{"formula": "K3RbGe2As4", "sg": "Cm", "case": "uniaxial strain ε = -2% along [100]", "xc": "DFT-r2SCAN", "first-shell Rb bond distance (max.) [Å]": 3.668, "mean lateral strain ε_lat [%]": 0.494}
{"formula": "Rb3K3Hg3Te2Se", "sg": "Imm2", "xc": "DFT-r2SCAN", "first-shell Rb bond distance (max.) [Å]": 4.481}
{"formula": "RbSc2Cl7", "sg": "Cmmm", "case": "-1.5% biaxial strain in the (001) plane", "xc": "DFT-r2SCAN", "first-shell Rb bond distance (max.) [Å]": 3.438, "strain perpendicular to the (001) plane [%]": 0.477}
{"formula": "RbAsS2", "sg": "Cc", "case": "+1% equibiaxial strain in (010)", "xc": "DFT-r2SCAN", "first-shell Rb bond distance (max.) [Å]": 3.703, "strain perpendicular to the (010) plane [%]": -0.485}